Calculated properties

Formula & Symmetry & System & Method & Remark & Result \\
\hline
intermetallic YFe6Ga6 & Immm, orthorhombic & neutral vacant Fe site (Va_Fe) (site 1 of 2), 26-atom simulation cell, with respect to the elemental phases & HSE06 hybrid DFT & doubtful: it includes the strain energy of another functional's geometry & formation energy 1.51 eV \\
Hf6Sb2As & P-62m, hexagonal & - & PET-OMat-S (machine-learned potential) & without LO-TO splitting & highest Γ-point phonon frequency 260 cm-1 \\
rubidium yttrium scandium sulfide Rb2YScS4 & P-3m1, trigonal & (11-20) surface plane, film thickness 9.8 Å & DFT-LDA & - & ionisation energy 4.35 eV \\
rubidium sodium gold oxide RbNa2AuO2 & Pnnm, orthorhombic & (100) surface plane, film thickness 11.2 Å & HSE06 hybrid DFT & - & E_vac − E_CBM 1.71 eV \\
MnCo & P-3m1 & - & MEAM (force field) & - & cell volume per atom 11.6 Å³ per atom \\
intermetallic Mg9In2Al & P4/mmm, tetragonal & Ca substitutional on Mg (Ca_Mg) (site 1 of 4), 1 out of 36 & r²SCAN+SOC & doubtful: it includes the strain energy of another functional's geometry & ΔE_sub -0.05 eV \\
(010)-oriented intermetallic Fe2Pd6Cu surface & Fmmm, orthorhombic & film thickness 10.9 Å & optB88-vdW & - & magnetic moment 0.92 Bohr magnetons per atom \\
hafnium titanium niobium nitride HfTi4NbN6 & P4mm, tetragonal & neutral Nb-on-Ti antisite defect (Nb_Ti) (site 1 of 4), 48-atom simulation cell, with respect to the elemental phases & r2SCAN meta-GGA & - & formation energy 1.41 eV \\
(11-20)-oriented Ba2Ag2AsSb surface & P-6m2, hexagonal & film thickness 7.0 Å & DFT (PBEsol) & - & vacuum work function 3.67 eV \\
radium zirconium tin oxide Ra2ZrSnO6 & Fm-3m, cubic & K substitutional on Ra (K_Ra), 1 out of 8 & DFT-LDA & doubtful & total spin magnetic moment of the cell 0.997 μ_B \\
Ti2MnFePt2Al2 & P-4m2, tetragonal & - & DFT (PBEsol) & - & density of states N(E) averaged over approximately E_F ± 0.4 eV 0.420 states/eV per atom; spin polarization near the Fermi level 26.86 %; highest spin magnetic moment among all atomic sites 1.238 μ_B \\
magnesium osmium oxide MgOsO4 & Cmmm, orthorhombic & (010) surface plane, film thickness 13.0 Å & r2SCAN meta-GGA & - & average nearest-neighbour interatomic distance 1.896 Å; slab thickness between the outermost nuclei 12.35 Å; min. internuclear distance 1.793 Å \\
intermetallic MgYPd4Sn2 & C2/m, monoclinic & - & r2SCAN meta-GGA & - & lattice parameter a 8.045 Å; lattice parameter b 4.636 Å; unit-cell edge length c 8.235 Å; density 8.879 g/cm3; average nearest-neighbour interatomic distance 2.761 Å; mean nearest-neighbour (NN) distance of tin for a coordination number of 14 3.059 Å \\
Hf2RuZn & P4/mmm & neutral Ru vacancy, 32-atom cell, from the pure elements & r²SCAN+SOC & - & formation energy 2.37 eV \\
sapphire (Al2O3) & - & Au substitutional on Al (Au_Al), 1 out of 16 & mBJ & - & total spin magnetic moment of the cell 2 μ_B; highest spin magnetic moment among all atomic sites 0.906 μ_B \\
CrIr & Cmmm & (100) surface, 11.4 Å film & SevenNet-l3i5 (machine-learned potential) & - & γ_surf 3.01 J m⁻² \\
intermetallic Ta3NbCo8 & P-4m2, tetragonal & neutral Nb-on-Ta antisite defect (Nb_Ta) (next to 12 Co and 4 Ta), 24-atom simulation cell & r2SCAN meta-GGA & - & mean outward displacement of first-shell atoms from the defect site 0.002 Å; maximum host-atom displacement 0.013 Å \\
intermetallic RuCo2Cu & P4/mmm, tetragonal & Fe substitutional on Cu (Fe_Cu), 1 out of 8 & DFT (PBEsol) & doubtful & lattice parameter a 3.606 Å; unit-cell edge length c 3.540 Å; doped-site bond distance d_avg, averaged over the 12 nearest neighbours 2.515 Å; atomic volume change ΔΩ/Ω_0 -0.716 % \\
barium hafnium arsenide BaHfAs2 & R-3m, rhombohedral & (11-20) surface plane, film thickness 4.0 Å & HSE06 hybrid DFT & - & computed E_g (direct) 1.625 eV \\
Cu3Au-type VIr3 & - & W substitutional on Ir (W_Ir), 1 out of 24 & SG4 & - & density of states N(E) averaged over approximately E_F ± 0.4 eV 0.693 states/eV per atom \\
In2SeS & P6_3mc, hexagonal & - & r²SCAN+D3(BJ) & - & electron effective mass 0.15 m_e \\
La2SnI2 & P-3m1 & sheet, 1 layer & r²SCAN+D3(BJ) & - & cleavage energy E_cl 0.19 J m⁻² \\
(010)-oriented Sn3GeSi2 surface & Cm, monoclinic & slab thickness 6.4 Å, H-passivated & r2SCAN meta-GGA & - & z_max − z_min of the non-H nuclei in the slab 4.375 Å; minimum pair distance r_min (H atoms omitted) 2.389 Å \\
intermetallic Sc4HfAl2 & R-3m, rhombohedral & - & r2SCAN meta-GGA & - & cell volume per atom 21.4 Å³ per atom \\